Simulation summary

At the r2SCAN+rVV10 level, RuPt$_{3}$ [Pm-3m] shows an energy of formation of 0.07 eV per atom.

At the r2SCAN+rVV10 level, Pt$_{3}$Se$_{4}$Te$_{2}$ [P3m1] (ε_[11-20] = -0.8%, uniaxial) shows a density of states within about 0.2 eV of the Fermi level of 0.282 states/eV per atom.